Computed values

Formula & Symmetry & Functional & Remark & Mixing energy relative to V$_3$MoO$_6$ and Nb$_3$MoO$_6$ in the R3 structure [meV per atom] \\
\hline
MoV$_2$NbO$_6$ & R3 & PBE+D2 & doubtful: it includes the strain energy of another functional's geometry & 3.750 \\